Simulation summary

SrNi2Ge(11-20) (R-3m, no. 166) (6.1-Å-thick slab) was studied in r²SCAN, where its mean distance to the closest neighbouring atom equals 2.481 Å, its vertical distance between the film's topmost and bottommost nuclei equals 4.529 Å and its minimum atomic pair distance r_min equals 2.294 Å. Ca2Pb4Te3Se3 (Pmmm) was studied in LAK, where its optical transition energy (median) equals 3.314 eV. A neutral Sc vacancy in ScTi2Ru3 (P4/mmm) (54-atom cell, from the pure elements) was studied in r²SCAN (remark: doubtful), where its ΔE_f equals 4.46 eV. Within r2SCAN+D3(BJ), KNaRu2O6 (C2/c, no. 15) (remark: not the ground state) is found to have a calculated widest gap in the density of states around E_F of 0.879 eV and a calculated energy gap between occupied and unoccupied states of 0.879 eV. Mg3La2YAg3 (Amm2, no. 38) was studied in PET-OMat-S (machine-learned potential), where its polycrystalline transverse sound velocity equals 1.545 km/s and its elastic Debye temperature θ_D equals 176.2 K. Cd2HgZn3Te6 (P31m) was studied in WC, where its calculated VBM–CBM gap equals 0.50 eV. Neutral Cu_Pt in WPt2Cu (P4/mmm, no. 123) (32-site supercell) was studied in N12, where its DOS within ~0.4 eV of E_F equals 0.485 states/eV per atom. The (100) surface of K2MnI5 (I4mm) (8.3 Å film) was studied in r2SCAN+rVV10, where its E_surf equals 0.15 J/m^2. Within GGA-PBEsol, Sr_Mo in rocksaline MgMoN2 (1/8 substitution) is found to have an a-axis length of 2.971 Å, a lattice constant c of 10.48 Å, a mean dopant-site bond length (CN = 6) of 2.297 Å and an atomic volume change ΔΩ/Ω_0 of 4.800 %. Within DFT-LDA, Cu_Pd in LaPdGa2Al4 (P4/mmm, no. 123) (1/4 substitution) is found to have a DOS within ~0.4 eV of E_F of 0.245 states/eV per atom. Within GGA-PBEsol, WFe2Ni (I-4m2) is found to have a lowest optical phonon frequency at Γ (imaginary shown as negative) of 179.0 cm⁻¹. Within HISS, Co3CuAl2(110) (P4mm, no. 99) (5.9-Å-thick slab) (remark: doubtful: it includes the strain energy of another functional's geometry) is found to have an E_surf of 1.23 J/m^2.